| formula | space group | case | theory | result |
|---|---|---|---|---|
| hexagonal Li2Ag | P6/mmm, no. 191 | - | DFT-PBEsol | atomic volume 16 Å³ per atom |
| orthorhombic LaNdZr2O7 | Imma, no. 74 | temperature: 300 | Boltzmann equation in r2SCAN | average lattice thermal conductivity at 300 K from the Boltzmann transport equation with r2SCAN 1.36 W/m·K; lowest directional κL at 300 K (r2SCAN, phonon BTE) 1.30 W/m·K; anisotropy factor κ_lat(max)/κ_lat(min) at T = 300 K from the BTE with the r2SCAN meta-GGA 1.11; mean phonon Γ/ω (r2SCAN, 300 K) 8.0 %; wave-like tunneling fraction of the lattice thermal conductivity at 300 K calculated with r2SCAN 44 % |
| K3AgO | Pm-3m | - | DFT (r2SCAN) | bulk modulus B 19 GPa |
| CaPd3B | R3m | - | DFT (r2SCAN) | atomic volume 16 Å³ per atom |